| Formula | Space group | Functional | Longitudinal sound velocity vl (polycrystalline) [km s⁻¹] | Polycrystalline shear wave velocity [km s⁻¹] | Debye temperature from elastic constants [K] |
|---|---|---|---|---|---|
| monoclinic HgCd₂MgSSe₃ | Pm | DFT (LDA) | 3.740 | 1.561 | 177.9 |
| cubic InCuAgHf | F4̄3m | PET-MAD-S 1.6 (machine-learned potential) | 3.875 | 1.870 | 241.0 |
| orthorhombic Al₄P₃As | Amm2 | DFT-PBEsol | 7.226 | 4.031 | 483.9 |
| monoclinic RuFe₂Nb₉ | C2/m | DFT-PBEsol | 5.860 | 2.921 | 388.6 |